{"compound": "a-Al2O3 (7.2 OH/nm²)", "system": "I atom (in I3Si; bonded to Si; one of 3 alike) of reacted SiI4 (split into I3Si (on O) and I (with no bond to the surface)), θ = 0.90 nm⁻²", "method": "r2SCAN on r2SCAN+rVV10 geometries", "remark": "one small patch, and a learned potential made the glass; the surface is metastable, as it has a lower form; other products may be lower", "initial-state Bader charge of I (no core hole) [e]": -0.40, "Bader charge of I with the core hole (hole charge included) [e]": 0.14, "gain in QTAIM electron population of the adsorbate due to the core hole (exaggerates the charge transfer)": 0.12, "range (max − min) of I 3d5/2 shifts over like atoms in the initial-state approximation [eV]": 0.15}
{"compound": "cubic cadmium telluride", "space_group": "F-43m", "system": "I on Te's site at the intrinsic stacking fault on (111), defect charge of +1", "method": "r2SCAN", "iodine Bader net charge at the nearest site to the fault plane [e]": -0.50, "nearest-neighbour distance of I at the site closest to the fault plane [Å]": 3.097, "net atomic charge of I from Bader analysis, far from the fault [e]": -0.50, "shortest bond length of I in the bulk-like region away from the fault [Å]": 3.095}
{"compound": "clean TiN(100)", "system": "I atom (bonded to Ti of the surface; one of 2 alike) of intact adsorbed SiH2I2, θ = 0.86 nm⁻²", "method": "r2SCAN on r2SCAN+rVV10 geometries", "remark": "partly dissociated, with a bond stretched by over 18%", "initial-state Bader charge of I (no core hole) [e]": -0.57, "Bader charge of I with the core hole (hole charge included) [e]": 0.01, "gain in QTAIM electron population of the adsorbate due to the core hole (exaggerates the charge transfer)": 0.48}
{"compound": "O(2×2)/Ru(0001) surface with hcp-site O at 1/4 ML coverage", "system": "I atom (bonded to 3 Ru of the surface) of reacted SiH2I2 (split into HISi (on O and Ru), H (on Ru) and I (on Ru)), θ = 0.99 nm⁻²", "method": "r2SCAN on r2SCAN+rVV10 geometries", "remark": "other products may be lower", "initial-state Bader charge of I (no core hole) [e]": -0.12, "Bader charge of I with the core hole (hole charge included) [e]": 0.10, "gain in QTAIM electron population of the adsorbate due to the core hole (exaggerates the charge transfer)": 0.81}
{"compound": "dried amorphous SiO2, with strained, exposed Si and 1.4 free OH per nm²", "system": "I atom (in HfI4; bonded to Hf; one of 3 alike) of reacted HfI4 (inserted into a surface Si-O bond), coverage 0.69 per nm²", "method": "r2SCAN on r2SCAN+rVV10 geometries", "remark": "one small patch, and a learned potential made the glass; the surface is metastable, as it has a lower form; other products may be lower", "initial-state Bader charge of I (no core hole) [e]": -0.50, "Bader charge of I with the core hole (hole charge included) [e]": 0.14, "gain in QTAIM electron population of the adsorbate due to the core hole (exaggerates the charge transfer)": 0.13, "range (max − min) of I 3d5/2 shifts over like atoms in the initial-state approximation [eV]": 0.21}
{"compound": "clean (111) surface of copper", "system": "I atom (bonded to 4 F, and to Cu of the surface) of intact adsorbed IF5, θ = 1.14 nm⁻²", "method": "r2SCAN on r2SCAN+rVV10 geometries", "remark": "partly dissociated, with a bond stretched by over 18%", "initial-state Bader charge of I (no core hole) [e]": 1.88, "Bader charge of I with the core hole (hole charge included) [e]": 1.54, "gain in QTAIM electron population of the adsorbate due to the core hole (exaggerates the charge transfer)": 1.05}
{"compound": "(-111)-oriented monoclinic HfO2 after surface hydroxylation (2.3 × 10¹⁴ terminal and 2.3 × 10¹⁴ bridging OH groups/cm²)", "system": "I atom (in HfI2; bonded to Hf, and to Hf of the surface; accepting an H bond from O) of the adsorbed product of the step O-H* + O-HfI3* → (O)2HfI2* + HI (earlier: HfI4 binds at O-H and loses I as HI), θ = 0.76 nm⁻²", "method": "r2SCAN on r2SCAN+rVV10 geometries", "remark": "the product may have lower forms", "initial-state Bader charge of I (no core hole) [e]": -0.62, "Bader charge of I with the core hole (hole charge included) [e]": 0.08, "gain in QTAIM electron population of the adsorbate due to the core hole (exaggerates the charge transfer)": 0.24}